We ran RPA@r2SCAN on Al2IrNb in P4/mmm, No. 123 and found that its formation energy from the elements is -0.67 eV per atom.
We ran BLYP on SrLa2InN in P4/mmm (remark: doubtful: it includes the strain energy of another functional's geometry) and found that its formation energy from the elements is -0.89 eV per atom.
We ran LDA on ZrLaSi3 in P63/mmc, No. 194 and found that its formation energy from the elements is -0.75 eV per atom.
When AgKTe in P63/mmc, No. 194 is calculated with PBEsol, the formation energy from the elements is -0.61 eV per atom.
We ran r2SCAN on Pt2CuB in Imma and found that its formation energy from the elements is -0.07 eV per atom.
When Zr2Ag4Se3S3 in Cm, No. 8 is calculated with vdW-DF-cx (remark: doubtful: it includes the strain energy of another functional's geometry), the formation energy from the elements is -0.76 eV per atom.
We ran PBEsol on SnV3C2Ge2 in Pmm2 and found that its formation energy from the elements is 0.46 eV per atom.
When Cs2KRbS2 in P-4m2 is calculated with r2SCAN, the formation energy from the elements is -1.22 eV per atom.
When RhPtW in I4mm, No. 107 is calculated with MACE-MPA-0 (machine-learned potential), the formation energy from the elements is -0.27 eV per atom.
We ran r2SCAN+SOC on Th4N4ClF3 in Cm, No. 8 (remark: doubtful: it includes the strain energy of another functional's geometry) and found that its formation energy from the elements is -2.89 eV per atom.
When Mg2PtAg in Fm-3m is calculated with PBEsol, the formation energy from the elements is -0.55 eV per atom.
When SrLuAuS3 in Cmcm is calculated with LDA (remark: doubtful: it includes the strain energy of another functional's geometry), the formation energy from the elements is -1.64 eV per atom.
When Ru4CuAl5 in P4/mmm is calculated with PET-OMat-S (machine-learned potential), the formation energy from the elements is -0.59 eV per atom.
We ran HSE06 on Cd3HgSSe3 in Amm2 and found that its formation energy from the elements is -0.64 eV per atom.
We ran LDA on SnCaO2S in P4mm, No. 99 (remark: doubtful: it includes the strain energy of another functional's geometry) and found that its formation energy from the elements is -2.15 eV per atom.
We ran PET-MAD-S 1.6 (machine-learned potential) on AgCu3Au4Sc4 in I4mm, No. 107 and found that its formation energy from the elements is -0.57 eV per atom.